First-principles data

Within r2SCAN+U shifted to the HSE06 gap, K₂V₃O₈ (#100) is found to have a long-wavelength index of refraction of 1.89, an ε_∞ of 3.57, an index of refraction n for 589 nm light of 1.96, a long-wavelength Δn of 0.022, an optical anisotropy Δn (589 nm) of 0.024 and an Abbe number of 13.
Within r2SCAN+rVV10 shifted to the HSE06 gap, C₃₀H₁₅IN₉ (#1) is found to have a long-wavelength index of refraction of 2.53, an ε_∞ of 6.42, a long-wavelength Δn of 1.043, an optical anisotropy Δn (589 nm) of 1.539, a threshold energy for direct absorption of 1 per micrometer of 0.46 eV and a calculated offset of the absorption onset above the band gap of 0.02 eV.